Calculated properties

According to PBEsol ΔSCF on r²SCAN geometries, the C-Sr pair (C_O–Sr_Zr) in monoclinic ZrO₂ (charge -2, on the O site with 4 Zr at 2.15 to 2.27 Å, atom: Sr with 6 O at 2.30 to 2.50 Å and 1 C at 2.54 Å, part of the defect) (remark: such values missed their lab check, which had only other elements) has a Sr 3d BE shift referenced to the strontium-on-zirconium defect with charge -2 of 0.24 eV.